{"formula": "SiMe3(NMe2) adsorbed on α-cristobalite SiO2(101) with 4.9 Si-CH3 per nm²", "case": "molecularly adsorbed at 0.61 per nm²", "xc": "rev-vdW-DF2//r2SCAN+rVV10", "remark": "not checked against measurements", "adsorption energy E_ads (negative = exothermic) [eV]": -0.41}
{"formula": "NO adsorbed on silicon (100)-(2×1) with one OH and one H on every dimer, the OH groups lined up on the same side of the row", "case": "molecularly adsorbed at 0.85 per nm²", "xc": "ωB97M-V//r2SCAN+rVV10", "remark": "not checked against measurements; at best metastable, as a reacted form is lower in r2SCAN+rVV10", "adsorption energy E_ads (negative = exothermic) [eV]": -0.21}
{"formula": "SiF4 adsorption on chlorinated monoclinic HfO2(-111) bearing 2.3 μ1-Cl and 6.9 μ2-Cl per nm²", "case": "molecularly adsorbed at 0.76 per nm²", "xc": "r2SCAN+rVV10", "remark": "not checked against measurements", "adsorption energy E_ads (negative = exothermic) [eV]": -0.29}
{"formula": "CF2 adsorbed on bare α-Al2O3(0001)", "case": "coverage 0.73 per nm², intact", "xc": "r2SCAN+rVV10", "remark": "not checked against measurements; at best metastable, as a reacted form is lower in r2SCAN+rVV10", "adsorption energy E_ads (negative = exothermic) [eV]": -1.40}